Relaxed structures from a DFT study of the reaction Sc* + WCl6(g) → [1 W in Sc's place, with 3 Cl adsorbed]* + ScCl3(g) at a top Sc atom (originally bonded to 5 O) on bare bixbyite Sc2O3(111)

They can include metastable forms and reference structures, such as a clean host or a free molecule. Learned potentials proposed many of the starting structures, and made any amorphous part.

A slab (Cl3O72Sc47W), relaxed in r2SCAN+rVV10 with the first 34 atoms held:
123
Lattice="13.8763 0 0 6.9381 12.0172 0 0 0 27.5" pbc="T T F"
O 6.898 2.085 6
O 8.621 4.931 6
O 5.295 5.001 6
O 10.243 1.831 6.31
O 3.403 2.231 6.31
O 7.169 7.955 6.31
O 14.059 1.939 6.417
O 8.526 10.889 6.417
O 19.044 11.206 6.417
O 15.714 4.765 6.463
O 10.146 8.044 6.463
O 15.769 11.226 6.463
Sc 6.938 4.006 6.726
Sc 1.949 0.896 6.787
Sc 12.126 1.24 6.786
Sc 6.74 9.881 6.786
Sc 5.207 1.409 6.898
Sc 10.053 3.804 6.898
Sc 5.555 6.804 6.898
Sc 8.414 1.132 7.011
Sc 13.979 3.92 7.026
Sc 3.711 4.165 7.011
Sc 8.689 6.721 7.011
Sc 10.282 9.968 7.026
Sc 17.368 10.146 7.026
O 13.538 6.071 7.293
Sc 15.597 6.64 7.262
Sc 11.828 7.207 7.261
O 15.726 8.689 7.293
O 12.365 9.275 7.293
Sc 14.204 10.188 7.261
O 12.027 3.328 7.557
O 18.856 8.752 7.557
O 10.745 11.954 7.557
O 6.602 0.074 7.73
O 10.503 5.679 7.735
O 3.706 6.27 7.727
O 5.378 3.075 7.992
O 8.523 3.125 7.993
O 6.91 5.824 7.991
O 12.219 0.85 8.793
O 1.576 1.013 8.777
O 6.982 10.164 8.806
O 14.195 3.915 9.044
O 10.165 9.776 9.047
O 17.294 10.344 9.047
O 8.817 0.735 9.168
O 3.149 4.016 9.174
O 8.827 7.29 9.201
O 15.41 6.808 9.286
O 12.051 7.293 9.28
O 14.176 9.952 9.292
Sc 19.067 9.193 9.531
Sc 12.355 2.914 9.587
Sc 13.574 5.874 9.647
Sc 12.167 9.34 9.64
Sc 10.223 11.888 9.578
Sc 0.065 0.043 9.725
Sc 15.889 8.835 9.651
Sc 6.933 0.007 9.767
Sc 3.463 5.992 9.762
Sc 10.397 6.025 9.779
Sc 10.579 0.211 9.912
Sc 8.613 2.726 9.97
Sc 1.786 2.759 9.982
Sc 4.949 3.19 9.978
Sc 7.218 6.121 9.968
Sc 8.416 9.121 10.02
O 6.662 2.018 10.283
O 8.796 4.771 10.305
O 5.336 5.243 10.292
O 11.978 4.743 10.379
O 17.664 7.996 10.359
O 12.002 11.297 10.372
O 3.559 1.7 10.552
O 10.598 2.238 10.564
O 6.614 8.074 10.565
O 13.737 1.825 10.815
O 8.596 11.205 10.776
O 19.275 10.98 10.868
O 13.936 6.165 11.616
O 12.237 8.897 11.604
O 15.585 9.075 11.66
O 17.056 5.817 11.802
O 10.346 6.378 11.806
O 14.249 11.91 11.796
O 15.751 3.288 11.922
O 17.156 11.964 11.904
O 8.736 8.819 12.007
O 5.2 3.285 12.134
O 7.159 5.864 12.149
O 8.428 2.869 12.168
Sc 6.652 1.805 12.358
Sc 9.008 4.937 12.391
Sc 5.108 5.316 12.378
Sc 17.101 7.802 12.504
Sc 12.361 10.878 12.536
Sc 10.236 2.066 12.633
Sc 12.172 5.292 12.554
Sc 6.977 7.833 12.634
Sc 3.503 2.039 12.66
Sc 14.185 2.202 12.748
W 18.894 11.138 12.683
Sc 15.344 5.189 12.848
Sc 13.867 8.017 12.824
Sc 10.682 8.156 12.829
Sc 15.512 10.771 12.835
Sc 8.778 10.857 12.764
O 5.031 0.801 13.049
O 10.687 3.926 13.049
O 5.106 7.295 13.066
O 6.586 10.302 13.135
O 1.806 0.866 13.156
O 12.261 0.814 13.27
O 13.656 4.042 13.307
O 10.562 10.216 13.273
O 17.689 9.981 13.373
O 12.232 7.067 13.572
O 15.548 7.096 13.567
O 13.868 9.943 13.565
Cl 8.757 0.859 14.444
Cl 3.419 4.105 14.409
Cl 8.765 6.978 14.427

A slab (Cl3O72Sc47W), relaxed in r2SCAN+rVV10 with the first 34 atoms held:
123
Lattice="13.8763 0 0 6.9381 12.0172 0 0 0 27.5" pbc="T T F"
O 6.898 2.085 6
O 8.621 4.931 6
O 5.295 5.001 6
O 10.243 1.831 6.31
O 3.403 2.231 6.31
O 7.169 7.955 6.31
O 14.059 1.939 6.417
O 8.526 10.889 6.417
O 19.044 11.206 6.417
O 15.714 4.765 6.463
O 10.146 8.044 6.463
O 15.769 11.226 6.463
Sc 6.938 4.006 6.726
Sc 1.949 0.896 6.787
Sc 12.126 1.24 6.786
Sc 6.74 9.881 6.786
Sc 5.207 1.409 6.898
Sc 10.053 3.804 6.898
Sc 5.555 6.804 6.898
Sc 8.414 1.132 7.011
Sc 13.979 3.92 7.026
Sc 3.711 4.165 7.011
Sc 8.689 6.721 7.011
Sc 10.282 9.968 7.026
Sc 17.368 10.146 7.026
O 13.538 6.071 7.293
Sc 15.597 6.64 7.262
Sc 11.828 7.207 7.261
O 15.726 8.689 7.293
O 12.365 9.275 7.293
Sc 14.204 10.188 7.261
O 12.027 3.328 7.557
O 18.856 8.752 7.557
O 10.745 11.954 7.557
O 6.601 0.081 7.75
O 10.504 5.675 7.747
O 3.71 6.259 7.753
O 5.366 3.077 7.99
O 8.522 3.118 7.984
O 6.914 5.827 7.976
O 12.229 0.85 8.788
O 1.568 1.029 8.77
O 6.978 10.186 8.788
O 14.198 3.92 9.046
O 10.173 9.771 9.036
O 17.285 10.334 9.05
O 8.807 0.733 9.182
O 3.137 4.02 9.203
O 8.84 7.292 9.189
O 15.414 6.795 9.297
O 12.041 7.296 9.281
O 14.179 9.959 9.305
Sc 19.064 9.196 9.526
Sc 10.217 11.857 9.549
Sc 12.351 2.913 9.583
Sc 13.551 5.882 9.606
Sc 12.18 9.341 9.649
Sc 0.065 0.045 9.718
Sc 15.884 8.831 9.676
Sc 6.922 0.038 9.812
Sc 3.486 5.984 9.799
Sc 10.38 6.012 9.811
Sc 10.582 0.206 9.899
Sc 8.617 2.713 9.976
Sc 1.768 2.76 9.989
Sc 4.937 3.198 9.98
Sc 7.245 6.15 9.951
Sc 8.414 9.131 9.984
O 6.636 2.06 10.343
O 8.785 4.751 10.314
O 5.385 5.228 10.3
O 11.973 4.746 10.378
O 17.667 7.981 10.384
O 11.995 11.3 10.383
O 3.532 1.658 10.495
O 10.635 2.218 10.546
O 6.615 8.118 10.529
O 13.758 1.845 10.816
O 8.595 11.213 10.761
O 19.288 10.977 10.851
O 13.906 6.192 11.576
O 12.258 8.898 11.61
O 15.594 9.057 11.686
O 14.248 11.95 11.842
O 17.121 5.76 11.879
O 10.306 6.342 11.856
O 8.774 8.831 11.941
O 17.181 11.934 11.888
O 1.921 3.264 12.002
O 8.501 2.771 12.089
O 4.967 3.281 12.129
O 7.247 6.007 12.055
Sc 8.925 4.846 12.448
Sc 5.302 5.314 12.388
Sc 3.478 1.872 12.505
Sc 6.62 1.939 12.474
Sc 17.131 7.76 12.523
Sc 12.386 10.886 12.541
Sc 10.272 2.034 12.625
Sc 12.106 5.292 12.553
Sc 6.997 7.918 12.622
Sc 15.254 5.233 12.7
Sc 8.774 10.818 12.749
W 18.902 11.119 12.666
Sc 14.169 2.186 12.757
Sc 13.859 8.035 12.836
Sc 10.667 8.152 12.832
Sc 15.515 10.789 12.841
O 5.052 0.802 13.07
O 10.67 3.908 13.067
O 5.143 7.279 13.071
O 6.596 10.256 13.096
O 1.77 0.825 13.156
O 12.294 0.79 13.259
O 13.644 4.046 13.272
O 10.57 10.231 13.253
O 17.716 9.957 13.368
O 15.535 7.04 13.562
O 12.228 7.064 13.568
O 13.878 9.941 13.581
Cl 6.863 4.026 14.234
Cl 8.918 0.792 14.479
Cl 8.722 7.306 14.489
